DFT results

We ran GGA-PBE on L21 Fe2NbGa and found that its cell volume per atom is 12.9 Å³ per atom.
When ScFe6Ge6 (space group P6/mmm) is calculated with r2SCAN meta-GGA, the formation energy per atom is -0.21 eV atom⁻¹.
We ran PBE+D3 on PICl6 (space group P1) and found that its total magnetic moment per atom is 0.00 μB per atom.
We ran r2SCAN meta-GGA on ScCo2Sn (space group Fm-3m) and found that its modulus of rigidity is 87 GPa and its Young's modulus of elasticity is 213 GPa.
We ran derived from G0W0 with the Bethe-Salpeter equation (from r2SCAN) on LiAlSeBr2 (space group Cc) and found that its computed absolute deviation of the optical gap from 5.2 eV is 0.13 eV.
We ran r2SCAN meta-GGA on Hf6FeTe2 (space group P-62m) and found that its D_calc is 12.51 g cm⁻³, its energy above the convex hull of competing phases is 28 meV atom⁻¹, its E_coh is 5.67 eV atom⁻¹ and its D(EF) is 0.51 per eV per atom.
When AgCr2Te3I (space group R-3m) is calculated with r2SCAN meta-GGA, the cell volume per atom is 28.2 Å³ per atom.
When Be3As2 (space group P6_3/mmc) is calculated with r2SCAN+rVV10, the total magnetic moment per atom is 0.00 μB per atom.